{"compound": "Si6CGe5", "space_group": "Pm", "system": "neutral Si vacancy (site 2 of 6), 24-atom cell", "method": "r2SCAN+SOC", "mean density of states in a window of roughly ±0.4 eV centred on EF [states/eV per atom]": 0.165}
{"compound": "ordered GaSe0.375S0.625", "space_group": "No. 156", "method": "rVV10", "theoretical widest gap in the density of states around EF [eV]": 0.687, "theoretical energy of the lowest unoccupied state relative to the highest occupied state [eV]": 0.687}
{"compound": "HfSrBaS4", "space_group": "No. 65", "method": "r2SCAN+SOC", "remark": "doubtful", "directional harmonic mean hole mass ⟨1/mh*⟩⁻¹ [m_e]": 0.874}
{"compound": "LiK2Sb", "space_group": "No. 63", "system": "Zn_Li center, substituted fraction x = 1/8", "method": "DFT (r2SCAN)", "remark": "doubtful: the moment doesn't fit the electron count, so bands are partly filled on this k-mesh", "net spin magnetic moment per cell [μB]": 0.518, "maximum site-projected spin moment [μB]": 0.051}
{"compound": "Zn2LaMg2", "space_group": "No. 139", "method": "rMS-RPBEl", "remark": "doubtful: it includes the strain energy of another functional's geometry", "E_form [eV atom⁻¹]": -0.2}
{"compound": "Sn2AlPt9", "space_group": "No. 123", "system": "Ni_Pt center (site 3 of 4), substituted fraction x = 1/36", "method": "r2SCAN+rVV10", "mean density of states in a window of roughly ±0.4 eV centred on EF [states/eV per atom]": 0.408}
{"compound": "InGa5Sb4As2", "space_group": "No. 1", "method": "PET-OMat-S (machine-learned potential)", "volume [Å^3/atom]": 29}
{"compound": "Ti4GeC2Bi", "space_group": "No. 187", "method": "hybrid DFT (HSE06)", "mean density of states in a window of roughly ±0.2 eV centred on EF [states/eV per atom]": 0.439}
{"compound": "Ru3RhAl4", "space_group": "P4/mmm", "method": "MACE-MPA-0 (machine-learned potential)", "volume [Å^3/atom]": 14}
{"compound": "AlCuCoTa", "space_group": "No. 99", "system": "Fe_Co center, substituted fraction x = 1/8", "method": "r2SCAN+rVV10", "mean density of states in a window of roughly ±0.4 eV centred on EF [states/eV per atom]": 0.589}
{"compound": "Sn2ZrSc3N2", "space_group": "No. 156", "system": "neutral Vac_Sn center (next to 3 Sc, 6 Sn and 3 Zr), supercell size: 32 atoms", "method": "DFT (PBEsol)", "mean density of states in a window of roughly ±0.4 eV centred on EF [states/eV per atom]": 0.454}
{"compound": "BaI4", "space_group": "P-1", "system": "(010) surface, 15.7 Å film", "method": "DFT (r2SCAN)", "γ_surf [J/m²]": 0.2}
{"compound": "In3Ir", "space_group": "No. 63", "system": "Sn_In center (3-fold site), substituted fraction x = 1/18", "method": "DFT (LDA)", "mean density of states in a window of roughly ±0.4 eV centred on EF [states/eV per atom]": 0.399}
{"compound": "HgK2Te2", "space_group": "No. 72", "system": "Bi_Te center, substituted fraction x = 1/12", "method": "hybrid DFT (HSE06)", "theoretical widest gap in the density of states around EF [eV]": 0.930, "theoretical energy of the lowest unoccupied state relative to the highest occupied state [eV]": 0.930, "net spin magnetic moment per cell [μB]": 1, "maximum site-projected spin moment [μB]": 0.398}
{"compound": "Ni5GeS2", "space_group": "No. 139", "system": "neutral Ge_S center, supercell size: 32 atoms", "method": "rVV10", "mean density of states in a window of roughly ±0.4 eV centred on EF [states/eV per atom]": 0.602}
{"compound": "AlFe2Ta", "space_group": "No. 123", "system": "neutral Vac_Ta center, vs. pure elements, 32 atoms/cell", "method": "hybrid DFT (HSE06)", "remark": "doubtful: it includes the strain energy of another functional's geometry", "defect formation enthalpy ΔHf [eV]": 5.9}
{"compound": "NiRb2As2", "space_group": "No. 15", "system": "Co_Ni center, substituted fraction x = 1/6", "method": "DFT (PBEsol)", "net spin magnetic moment per cell [μB]": 1, "maximum site-projected spin moment [μB]": 0.836}
{"compound": "AlGaNiRu", "space_group": "No. 47", "system": "neutral Vac_Ga center, vs. pure elements, 32 atoms/cell", "method": "r2SCAN+rVV10", "defect formation enthalpy ΔHf [eV]": 2.4}
{"compound": "NiIrY2", "space_group": "No. 11", "system": "(100) slab, slab thickness = 10.4 Å", "method": "DFT (PBEsol)", "average distance from each atom to its closest neighbor [Å]": 2.685, "film thickness measured between the outermost atomic centers [Å]": 8.127, "min. internuclear distance [Å]": 2.489}
{"compound": "AuPd", "space_group": "No. 12", "system": "Zn_Au center, substituted fraction x = 1/18", "method": "MS-B86bl", "mean density of states in a window of roughly ±0.4 eV centred on EF [states/eV per atom]": 0.898}
{"compound": "Mo5VTi2", "space_group": "No. 139", "system": "neutral Ti_Mo center (next to 8 Mo), supercell size: 32 atoms", "method": "DFT (r2SCAN)", "mean outward NN displacement Δr around the defect [Å]": 0.033, "maximum change in position of a host atom [Å]": 0.035}
{"compound": "La3Rh2In3", "space_group": "C2/m", "method": "PET-OMAD-S (machine-learned potential)", "bulk modulus B0 [GPa]": 67}
{"compound": "Zn2LaAs2", "space_group": "No. 164", "system": "(11-20) slab, slab thickness = 8.5 Å", "method": "SevenNet-0 (machine-learned potential)", "γ_surf [J/m²]": 0.6}
{"compound": "ordered In0.5GaAl0.5O3", "space_group": "No. 148", "method": "DFT (LDA)", "directional harmonic mean hole mass ⟨1/mh*⟩⁻¹ [m_e]": 1.899}